At the r2SCAN meta-GGA level, Mg3CdO4 [Cmmm] shows an electronic dielectric constant of 3.54, an ε_ionic of 10.0, an index of refraction of 1.88, a birefringence magnitude of 0.010, an electronic zero-frequency reflectivity R(0) of 0.094 and an electronic part of the polarisability (α_el) of 9.06 Å³ per formula unit.
According to r2SCAN + SOC, electrons in Ga3PTe3 [Cm] (remark: The undoped crystal's own electrons and holes change the coefficient by 10 μV/K or more up to 10¹⁸ per cm³ at 300 K, up to 10¹⁹ at 600 K and up to 10²⁰ at 900 K, and the second set's often at heavier doping and lower temperature too. Those values hang on the gap, and on giving electrons and holes the same relaxation time. r2SCAN usually makes a gap too narrow. HSE06 gives these bands a gap of 0.38 eV) has a thermoelectric power (TEP) at 300 K with doping of 1e+18 per cubic centimetre of -100 μV K⁻¹, a thermoelectric power (TEP) at 300 K with doping of 1e+19 per cubic centimetre of -158 μV K⁻¹, a thermoelectric power (TEP) at 300 K with doping of 1e+20 per cubic centimetre of -80 μV K⁻¹ and a thermoelectric power (TEP) at 300 K with doping of 1e+21 per cubic centimetre of -26 μV K⁻¹.
According to DFT (PBEsol), perovskite GdGaO3 (remark: without LO-TO splitting) has a highest Γ-point phonon frequency of 653 cm⁻¹.
According to r2SCAN meta-GGA, ZnTiF6 [R-3] has a fixed-lattice dE_CBM/dT at 300 K of -0.95 meV/K, a zero-point renormalization of the conduction band minimum at fixed lattice parameters of -739 meV and a CBM renormalization at 300 K without thermal expansion of -909 meV.
At the r2SCAN+U level, Ca3ZnMnO6 [R-3c] shows a Ca c-axis RMS displacement at 298 K of 0.074 Å, a 298 K rms displacement ⟨u_⊥c²⟩^(1/2) of calcium atoms of 0.075 Å, a Zn c-axis RMS displacement at 298 K of 0.062 Å, a 298 K rms displacement ⟨u_⊥c²⟩^(1/2) of zinc atoms of 0.090 Å, a Mn c-axis RMS displacement at 298 K of 0.054 Å and a 298 K rms displacement ⟨u_⊥c²⟩^(1/2) of manganese atoms of 0.059 Å.
At the HSE06 + SOC level, holes in LaYCrN4 [P21/m] shows a thermoelectric power (TEP) at 600 K with doping of 1e+18 per cubic centimetre of 685 μV K⁻¹, a thermoelectric power (TEP) at 600 K with doping of 1e+19 per cubic centimetre of 487 μV K⁻¹, a thermoelectric power (TEP) at 600 K with doping of 1e+20 per cubic centimetre of 290 μV K⁻¹ and a thermoelectric power (TEP) at 600 K with doping of 1e+21 per cubic centimetre of 104 μV K⁻¹.
At the r2SCAN meta-GGA level, CuSiAsS [R3m] (at a temperature of 300 K) shows a phononic part of the thermal conductivity of 15 W/m·K, a lattice contribution to thermal conductivity in the isotopically pure limit of 15 W/m·K, a lattice thermal conductivity of a polycrystal with 100 nm grains of 6.5 W/m·K, a lattice thermal diffusivity of 7.7 mm²/s, a constant-volume heat capacity of 1.92 MJ/(m³ K) and a heat-capacity-weighted mean anharmonic linewidth relative to frequency (%) of 1.3.
At the r2SCAN meta-GGA level, Cd4OS3 [Pmn21] (remark: signs depend on the cell's orientation) shows a clamped-ion electro-optic coefficient r33 of -0.12 pm/V, a clamped-ion electro-optic coefficient r51 of 0.00 pm/V, a clamped-ion electro-optic coefficient r23 of -0.01 pm/V, a clamped-ion electro-optic coefficient r42 of -0.01 pm/V and a clamped-ion electro-optic coefficient r13 of 0.00 pm/V.